{"formula": "dissociation of adsorbed Al(CH2CHCH2)(CH3) into adsorbed Al(CH2CHCH2) and CH3 on the Al-terminated NiAl(100) surface", "xc": "rev-vdW-DF2", "remark": "this method puts whole depositions too far uphill", "reaction energy for separately adsorbed reactants and products [eV]": -0.45}
{"formula": "otherwise clean germanium (001)-(2×1) surface", "case": "reaction Br* + H* → HBr(g) (recombinative desorption) at neighbouring atoms of two dimers in one row (Ge-Br and Sn-H), 2.56 nm² cell", "xc": "rev-vdW-DF2//r2SCAN+rVV10", "remark": "not checked against measurements", "reaction energy with products at infinite separation [eV]": 1.25}
{"formula": "N2H4* → NH2NH* + H* on Mo(321) already carrying 3.0 × 10¹⁴ (CH3)3CN/cm²", "case": "1.67 nm² cell", "xc": "rev-vdW-DF2", "remark": "not checked against measurements; the layer rearranges into a lower form than its reference; the layer has a lower arrangement that the search missed; the search may have missed a lower arrangement of the layer", "reaction energy for separately adsorbed reactants and products [eV]": -1.15}
{"formula": "OSG (SiCOH) with one methyl group per Si atom (modeled as Si22C22O33H66)", "case": "reaction Si-CH3 + H2S → Si-SH + CH4 of one molecule with one Si-CH3 bond, at one 1.84 Å bond picked as typical, with the attacked Si bonded to O at 1.62, O at 1.63, O at 1.63 and C at 1.84 Å, and the leaving C to 3 H and 1 Si at angles of 111°, 111° and 111° to the bond", "xc": "PBE0-D3(BJ) on r2SCAN+rVV10 geometries", "remark": "the same calculation in r2SCAN+rVV10 missed its lab check on reaction energies; the glass is a bond-switching model", "energy change on reaction (starting from the free gas and the empty glass, by-product lost to the gas phase, negative if energetically favoured) [eV]": -0.66}
{"formula": "non-crystalline Nb2O5", "case": "reaction Nb-O + CH3OH → Nb-OCH3 + H-O of one molecule with one Nb-O bond, at one 2.05 Å bond picked for a low transition state, with the attacked Nb bonded to 6 O, and the leaving O to 2 Nb at an angle of 135° to the bond", "xc": "r2SCAN+rVV10", "remark": "this method missed its lab check on reaction energies; a learned potential made the glass; the search is unsure in glasses with a metal; the attacked bond doesn't fully break", "energy of reaction from the separated gas molecule and glass, negative when energetically favored [eV]": -0.22}
{"formula": "H/Ge(110) at a coverage of one H on every top-layer Ge atom", "case": "etch step (*Ge)(*GeH)2GeH + H(g) → Ge-H-Ge, with the radical bridging the two atoms whose bond has parted (H• breaking the Ge-Ge chain bond), 1.36 nm² cell", "xc": "HSE06-D3(BJ)//r2SCAN+rVV10", "remark": "not checked against measurements; the product isn't quite the equation's", "energy of reaction from isolated reactants to product at the most favorable site sampled [eV]": -0.58}
{"formula": "clean m-HfO2(-111)", "case": "reaction Si2Cl6 → SiCl3* + SiCl3* (dissociative adsorption; SiCl3 = trichlorosilyl), 1.31 nm² cell", "xc": "r2SCAN+rVV10", "remark": "not checked against measurements", "energy of reaction from isolated reactants to product [eV]": -0.07, "reaction energy referenced to the separated reactants, for the most favourable site found [eV]": -3.05}
{"formula": "cleavage of Al(C2H5)Cl2* into Al(C2H5)Cl* and Cl* on the Al/Cu-terminated (101) surface of θ-phase CuAl2", "xc": "RPBE//rev-vdW-DF2", "remark": "this method puts whole depositions too far uphill", "reaction energy for separately adsorbed reactants and products [eV]": -0.02}
{"formula": "MoF2* + H* → MoF* + HF* over the Mo/Si-terminated (110) face of tetragonal MoSi2", "xc": "optB88-vdW//rev-vdW-DF2", "remark": "this method puts whole depositions too far uphill", "reaction energy for separately adsorbed reactants and products [eV]": 1.29}
{"formula": "reaction Rh(acac)(cod)* → Rh(cyclo[CH2CH2CHCHCH2CHCHCH])(acac)* + H* on Rh(100)", "case": "acac: acetylacetonate, cod: 1,5-cyclooctadiene", "xc": "optB88-vdW//rev-vdW-DF2", "remark": "this method puts whole depositions too far uphill", "reaction energy for separately adsorbed reactants and products [eV]": -0.12}
{"formula": "reaction (EtCp)* → cyclo[C(CHCH3)CHCHCHCH]* + H* on Al-terminated Ni2Al3(10-11)", "xc": "rev-vdW-DF2", "remark": "not checked against measurements", "reaction energy for separately adsorbed reactants and products [eV]": -0.30}
{"formula": "otherwise passivated Si(001)-(2×1):Cl surface", "case": "reaction F* + H* → HF(g) (recombinative desorption) at the two atoms of one dimer (Si-F and Ge-H), 2.36 nm² cell", "xc": "rev-vdW-DF2//r2SCAN+rVV10", "remark": "not checked against measurements", "reaction energy ΔE with the products at infinite separation [eV]": 2.46, "surface reaction energy before desorption of the gaseous product [eV]": 2.12, "energy change on desorption of the product molecule (adsorbed → gas) [eV]": 0.34}
{"formula": "dissociation of adsorbed cyclo[C(CH3)(O)CHCHCHCH] into adsorbed MeCp and adsorbed O on Pt(111)", "xc": "RPBE//rev-vdW-DF2", "remark": "not checked against measurements", "reaction energy for separately adsorbed reactants and products [eV]": 0.03}
{"formula": "dissociation of SiH4* into SiH3* and H* on the Si-terminated C54 TiSi2(111) surface precovered with 6.6 I atoms/nm²", "case": "1.36 nm² cell", "xc": "rev-vdW-DF2", "remark": "not checked against measurements; the surface itself rearranges; an adsorbed state may be short-lived", "reaction energy for separately adsorbed reactants and products [eV]": 0.19}
{"formula": "amorphous SiO2 of low density", "case": "reaction Si-O + NH3 → Si-NH2 + H-O of one molecule with one Si-O bond, at one 1.63 Å bond picked as typical, with the attacked Si bonded to 4 O, and the leaving O to 2 Si at an angle of 127° to the bond", "xc": "r2SCAN on r2SCAN+rVV10 geometries", "remark": "the same calculation in r2SCAN+rVV10 missed its lab check on reaction energies; the glass is a bond-switching model", "energy of reaction from the separated gas molecule and glass, negative when energetically favored [eV]": 0.99}
{"formula": "hexagonal La2O3(0001) hydroxylated to 10.0 OH/nm²", "case": "reaction O-H* + O-Ta(NtBu)(NEt2)2* → (O)2Ta(NtBu)(NEt2)* + HNEt2 (later ligand exchange; following O-H* + Ta(NtBu)(NEt2)3 → O-Ta(NtBu)(NEt2)2* + HNEt2; the grafted Ta is bonded to one O and one OH of the surface), 1.20 nm² cell", "xc": "r2SCAN+rVV10", "remark": "not checked against measurements", "ΔEr at the best site identified, products at infinite separation [eV]": 0.29}